{"compound": "Sr + W system (two neutral atoms in free space)", "system": "lowest electronic state found, relative to the separate atoms", "method": "scalar-relativistic LDA", "remark": "not checked against measurements; lacks spin-orbit coupling, which matters here", "energy relative to the separated atoms at R = 1.1 Å [eV]": 140.5, "energy relative to the separated atoms at R = 1.2 Å [eV]": 89.83, "energy relative to the separated atoms at R = 1.3 Å [eV]": 57.98, "energy relative to the separated atoms at R = 1.4 Å [eV]": 37.14, "energy relative to the separated atoms at R = 1.5 Å [eV]": 23.09, "energy relative to the separated atoms at R = 1.6 Å [eV]": 13.99}
{"compound": "Ru + Cs system (two neutral atoms in free space)", "system": "lowest electronic state found, relative to the separate atoms", "method": "scalar-relativistic r2SCAN", "remark": "not checked against measurements", "energy relative to the separated atoms at R = 1.4 Å [eV]": 46.19, "energy relative to the separated atoms at R = 1.5 Å [eV]": 29.35, "energy relative to the separated atoms at R = 1.6 Å [eV]": 18.08, "energy relative to the separated atoms at R = 1.8 Å [eV]": 5.986, "energy relative to the separated atoms at R = 2 Å [eV]": 1.170, "energy relative to the separated atoms at R = 2.2 Å [eV]": -0.374}